Simulation summary

Q: What does DFT-r2SCAN give for LaMg2Pd (Cmcm)?
A: The rms displacement of La along the a axis at 298 K is 0.109 Å, the √⟨u_b²⟩ of La at 298 K is 0.095 Å, the 298 K rms displacement ⟨u_c²⟩^(1/2) of lanthanum atoms is 0.112 Å, the rms displacement of Mg along the a axis at 298 K is 0.107 Å, the √⟨u_b²⟩ of Mg at 298 K is 0.109 Å and the 298 K rms displacement ⟨u_c²⟩^(1/2) of magnesium atoms is 0.103 Å.

Task: estimate the DFT-r2SCAN result for Tm2ZnS4 (Pnma).
Answer: rms displacement of S along the a axis at 298 K 0.094 Å, √⟨u_b²⟩ of S at 298 K 0.095 Å and 298 K rms displacement ⟨u_c²⟩^(1/2) of sulfur atoms 0.092 Å